[r2SCAN on HSE06 geometries] alpha-Al₂O₃, nearest-neighbor Ge_Al–Ge_Al pair, charge -1, spin 1/2, about C1 symmetry, nucleus: O with 2 Al at 1.80 to 1.92 Å and 2 Ge at 1.90 to 2.15 Å, 1.9 Å from the atom with the most spin (remark: this charge is never the stable one): CQ(¹⁷O) = 3.97 MHz, ∫(ρ↑ − ρ↓) dV over the atom's Voronoi cell = 0.058 electrons
[r2SCAN on HSE06 geometries] monoclinic ZrO₂ (space group P2₁/c, No. 14), Ir_Zr center, charge 0, spin 1/2, about C1 symmetry, nucleus: O with 1 Ir at 1.94 Å and 2 Zr at 2.07 to 2.19 Å, 1.94 Å from the atom with the most spin: CQ(¹⁷O) = -5.07 MHz, ∫(ρ↑ − ρ↓) dV over the atom's Voronoi cell = 0.093 electrons
[r2SCAN on HSE06 geometries] rutile (TiO₂), Mn_Ti center, charge 0, spin 3/2, about D2h symmetry, nucleus: O with 1 Mn at 1.93 Å and 2 Ti at 1.94 to 1.99 Å, 1.93 Å from the atom with the most spin, mean of 2 alike: CQ(¹⁷O) = -4.00 MHz, ∫(ρ↑ − ρ↓) dV over the atom's Voronoi cell = 0.006 electrons
[DD-PBE0 on HSE06 geometries] m-HfO₂, nearest-neighbor Lu_Hf–Nb_Hf pair, charge -1, spin 1/2, about C1 symmetry, nucleus: O with 1 Nb at 2.02 Å and 2 Hf at 2.07 to 2.12 Å, 2.02 Å from the atom with the most spin (remark: the sign means little, as η is near 1): CQ(¹⁷O) = -1.52 MHz
[HSE] Hf1 O4 Zr1 (space group Pc, No. 7), nearest-neighbor Ga_Hf–La_Hf pair, polar orthorhombic phase, Hf and Zr in alternate (001) planes, charge -1, spin 1/2, about C1 symmetry, nucleus: O with 1 Ga at 1.93 Å, 1 O at 2.09 Å, 1 Zr at 2.13 Å and 1 La at 2.44 Å, 2.09 Å from the atom with the most spin (remark: this charge is never the stable one; the sign means little, as η is near 1): CQ(¹⁷O) = 6.39 MHz, η_EFG = 0.91
[r2SCAN on HSE06 geometries] alpha-quartz SiO₂, nearest-neighbor Al_Si–Ga_Si pair, charge -1, spin 1/2, about C1 symmetry, nucleus: O with 1 Si at 1.58 Å and 1 Al at 1.71 Å, 2.71 Å from the atom with the most spin: CQ(¹⁷O) = -3.06 MHz, ∫(ρ↑ − ρ↓) dV over the atom's Voronoi cell = 0.057 electrons
[HSE] wurtzite ZnO (space group P6₃mc, No. 186), S_O center, charge +1, spin 1/2, about C1 symmetry, nucleus: O with 4 Zn at 1.94 to 1.99 Å, 3.28 Å from the atom with the most spin (remark: this charge is never the stable one; not fully relaxed; probably depends on the cell's size; sensitive to the k-mesh; the sign means little, as η is near 1): CQ(¹⁷O) = 0.58 MHz, η_EFG = 0.95